Calculated properties

| Crystal | Symmetry | System | Functional | Lowest optical phonon frequency at Γ (imaginary shown as negative) [cm⁻¹] |
|---|---|---|---|---|
| Si5CGe4 | Imm2 | +1% biaxial strain in the (001) plane | GFN1-xTB (tight binding) | 19.04 |
| VZn2Al intermetallic | No. 123 | -2% biaxial strain in the (100) plane | DFT (PBE) | 168.0 |
| Pb2TiMnO6 | P4/mmm | - | PET-OMat-S (machine-learned potential) | -157.2 |
| ZnCdSeTe | No. 160 | -1.2% biaxial strain in the (10-10) plane | PET-OMat-S (machine-learned potential) | 36.17 |